DFT results

r²SCAN+rVV10 with HSE06 band edges gives P-3m1 PtSe2(0001) on R-3c LaAlO3(0001) (remark: this method failed a lab check: a barrier's change between two metals on one substrate) an n-type Schottky barrier of 2.96 eV and a p-type Schottky barrier of 2.28 eV. dielectric-dependent PBE0 predicts that 4H-SiC covered by Zr₀.₇La₀.₃O₁.₅₉N₀.₁₈ (remark: a learned potential made the glass) has a computed insulator band gap of 4.712 eV. r²SCAN+rVV10 gives YAg(110) [Pm-3m]/CaCd₂Sb₂(0001) [P-3m1] a shortest nearest-neighbor distance across the interface of 2.67 Å and an interface dipole of -0.49 eV. r²SCAN+rVV10 gives WC(10-10) [P-6m2]/PdP₂O₆(010) [Pmna] a shortest nearest-neighbor distance across the interface of 2.31 Å. r²SCAN predicts that a Ni₂P/4H-SiC(0001) stack has an interface energy E_int of 1.41 J/m². r²SCAN+rVV10 gives Ag₃PS₄(010) [Pmn2₁]/Bi₂Te₃(0001) [R-3m] an interface separation energy of 0.28 J/m², a shortest nearest-neighbor distance across the interface of 3.14 Å and an interface dipole of 0.34 eV. r²SCAN with HSE06 band edges predicts that a Zr₂Pd/ZnO(10-10) stack (remark: this method failed its lab check) has an n-type Schottky barrier of -0.15 eV and a p-type Schottky barrier of 2.65 eV. r²SCAN+rVV10 gives the ZnSe(110) [F-43m]/AlInAs₂(100) [P-4m2] [zincblende (110)] heterointerface, lattice match 3 (remark: this method missed its lab check) a valence band offset ΔE_v (positive if lower in AlInAs₂) of -0.69 eV and a conduction band offset ΔE_c (positive if lower in AlInAs₂) of -0.05 eV. r²SCAN+rVV10 with HSE06 band edges predicts that Nb₅N₆(0001) [P6₃/mcm]/InS(010) [Pnnm] (remark: this method failed a lab check: a barrier's change between two metals on one substrate) has an n-type Schottky barrier of 1.25 eV and a p-type Schottky barrier of 0.64 eV. r²SCAN with HSE06 band edges predicts that ZrPd3 on GaAs(001) (remark: this method failed its lab check) has an n-type Schottky barrier of 0.71 eV and a p-type Schottky barrier of 0.52 eV. r²SCAN+rVV10 gives P-4m2 Ga2AsP(100) [zincblende (110)] on P-4m2 Si3Ge(112) [diamond structure (110)], fit 2 an interface separation work (W_sep) of 2.67 J/m², a distance between the closest film and substrate atoms of 2.28 Å and an interface dipole of -0.16 eV. r²SCAN predicts that NiSi(001) contact to Si(001) with carbon substituted for silicon at the interface (1.12×10¹⁴ cm⁻²) (remark: another sort of site lies lower; the contact is strongly strained; an idealized interface; this method failed its lab check) has a substitutional impurity energy in the bulk of the silicon, referenced to the principal interfacial site of 0.95 eV, a substitutional impurity energy in the seventh atomic plane of silicon, referenced to the principal interface site of 0.86 eV, an energy change on moving the impurity from the main interface site to a substitutional site in the third atomic layer of Si of 0.47 eV, an energy change on moving the impurity from the main interface site to a substitutional site in the second atomic layer of Si of 0.00 eV, an energy on the substitutional site in the first atomic layer of Si relative to the main interface site of 0.18 eV and a site energy when replacing nickel in the interior of NiSi, with the main interface site taken as zero of 1.76 eV. r²SCAN with HSE06 band edges predicts that a TiIr/AlN(000-1) stack (remark: this method failed its lab check) has an n-type Schottky barrier of 2.36 eV and a p-type Schottky barrier of 3.25 eV. r²SCAN predicts that a PdBi₂/AlGaN₂(000-1) stack has an interface energy E_int of 2.12 J/m². r²SCAN+rVV10 with HSE06 band edges gives TaRu(111) [P4/mmm]/Sc₂Si₂O₇(010) [C2/m] (remark: this method failed a lab check: a barrier's change between two metals on one substrate) an n-type Schottky barrier of 1.57 eV and a p-type Schottky barrier of 4.82 eV. r²SCAN+rVV10 with HSE06 band edges gives Fm-3m Rh(110) on P-4m2 CdZnTe2(100) [zincblende (110)] (remark: this method failed a lab check: a barrier's change between two metals on one substrate) an n-type Schottky barrier of 0.57 eV and a p-type Schottky barrier of 0.96 eV. r²SCAN predicts that TaC on α-Ga2O3(0001) has an interface energy E_int of -0.93 J/m². r²SCAN+rVV10 with HSE06 band edges gives LiPb(10-11) [R-3m]/As₂Te₃(201) [C2/m] (remark: this method failed a lab check: a barrier's change between two metals on one substrate) an n-type Schottky barrier of -0.09 eV and a p-type Schottky barrier of 0.76 eV. r²SCAN+rVV10 gives In₂O₃(01−12) (corundum structure) covered by Pd(111) a metal–substrate distance of 2.02 Å. r²SCAN+rVV10 predicts that Cu₂O(111) (cuprite type) covered by Cu(111) has a metal–substrate distance of 1.67 Å. r²SCAN predicts that Ir₃Au on HfO₂ (remark: a learned potential made the glass; this method failed a lab check: effective work function on HfO₂) has an EWF of 4.687 eV. r²SCAN+rVV10 with HSE06 band edges predicts that PtSb(10-11) [P6₃/mmc]/CoF₂(110) [P4₂/mnm] (remark: this method failed a lab check: a barrier's change between two metals on one substrate) has an n-type Schottky barrier of 3.04 eV and a p-type Schottky barrier of 1.93 eV. r²SCAN gives crystalline Ag on amorphous Al2O3 with 7 O/nm² between them (remark: a learned potential made the glass; this method failed its lab check) an EWF of 6.401 eV. a dielectric-dependent hybrid+SOC gives AgNbO3/AgTaO3 on PrScO3(001) (remark: this method failed a lab check: barrier for electrons) a conduction band offset ΔE_c (positive if lower in AgNbO₃) of 0.762 eV.